We ran r2SCAN+rVV10 on ordered Ba<sub>0.5</sub>Sr<sub>0.5</sub>AuAs (P-3m1, no. 164) and found that its reflectance at 450 nm is 45 %, its reflectance at 550 nm is 44 %, its reflectance at 633 nm is 41 % and its reflectance at 650 nm is 40 %. When GaVF6 (R-3) is calculated with r2SCAN+U, the band-gap shift per unit pressure is 7.4 meV/GPa, the calculated dE_g/d ln V is -0.23 eV, the calculated slope of the minimum direct gap vs. ln(V/V<sub>0</sub>) is 0.12 eV, the logarithmic derivative of the magnetic moment with respect to volume is -0.01 and the bulk modulus −V(∂P/∂V) is 31.4 GPa. We ran DFT (r2SCAN) on FeLiNa<sub>3</sub>H<sub>6</sub> (R-3m, no. 166) and found that its electron occupation of the 3d subshell per iron atom is 7.2, its Fe 3d-band center vs. VBM (occupied states) is -0.63 eV, its electron occupation of the 1s subshell per hydrogen atom is 1.4 and its H 1s-band center vs. VBM (occupied states) is -3.54 eV. When Hf<sub>2</sub>Sm<sub>2</sub>O<sub>5</sub>S<sub>2</sub> (I4/mmm, no. 139) is calculated with r2SCAN shifted to the HSE06 gap, the ordinary refractive index at 589 nm is 2.26 and the n<sub>c</sub>(589 nm) is 2.25.